pristine W(110), W atom (in F3W; bonded to 3 F, and to 2 W of the surface) of the adsorbed product of the step WF4* → WF3* + F* (earlier: WF6 dissociates at its bond to F, then the fragment gives F to the face), θ = 0.88 nm⁻² by r2SCAN+rVV10 (remark: the product may have lower forms) -> minimum W–F bond length 1.90 Å, d_max(W–F) 2.01 Å, d(W–W) to the surface 2.57 Å, vertical distance above the highest heavy atom of the adsorbate-free surface 2.0 Å